Computed values

HSE06 hybrid DFT run on O vacancy with added H and OH near the interface of nitrided SiO2 on the polar faces of 4H-SiC, 0.9 Å past interface 1 into nitrided amorphous SiO2 on the 4H-SiC(0001) Si face (remark: one site in one model; one charge is only metastable; a lower structure may be missing; its rebonding leaves an atom further out short of a bond; the defect moves or rebonds away from this site; this method missed its lab check) finished: (+1/0) charge transition level above the VBM of 4H-SiC = -0.26 eV